orthorhombic Sb3AsS6 (No. 26) / r2SCAN+rVV10 / enthalpy of formation -0.26 eV per atom
rhombohedral Bi3P (No. 160) / r2SCAN+rVV10 / minimum bismuth–phosphorus bond distance d_min 2.78 angstrom / smallest bismuth–bismuth separation d_min 3.02 angstrom
tetragonal NiMg7O8 (201) (No. 123), Mg2O2 termination above Mg2O2 and MgNiO2, from the bulk band edges / HSE06 hybrid DFT / ionisation energy 5.81 eV
cubic Sc2Ni2O7 (No. 227), nitrogen atom occupying an oxygen lattice site (NO), Wyckoff site 48f, x = 0.34, y = 0.12, z = 0.12, chemical potentials fixed by the decomposition phases / r2SCAN with HSE06 band edges (remark: further charges may be stable) / formation energy at the VBM for charge state +3 1.72 eV / formation energy at the VBM for charge state +2 2.35 eV / formation energy at the VBM for charge state +1 3.54 eV / formation energy at the VBM for charge state 0 4.52 eV / formation energy at the VBM for charge state -1 6.44 eV
cubic Nb3TiN4 (221) (No. 221), Nb2N2 termination above TiNbN2 / r2SCAN meta-GGA / work function Φ 4.43 eV
inverse perovskite AlTi3N, dilute Sb dopant / r2SCAN meta-GGA (remark: it replaces Al; with a chemical potential of -0.78 eV for the replaced atom) / heat of solution with respect to the pure elemental solute -0.17 eV
2H-GaAs (10-10), GaAs termination above GaAs, from the bulk band edges / r2SCAN meta-GGA / ionisation energy 5.03 eV [lab value: GaAs (phase not stated): ionisation energy 5.47 eV (photothreshold)]
ZnO, nitrogen atom occupying an oxygen lattice site neighboring a sulfur atom occupying an oxygen lattice site (NO–SO) / r2SCAN meta-GGA (remark: N_O–S_O can rearrange into a lower defect; the host may rearrange around N_O(+3)) / binding energy of the complex for (N_O-S_O)••• formed from N_O••• + S_O× (energy released on pairing) 0.70 eV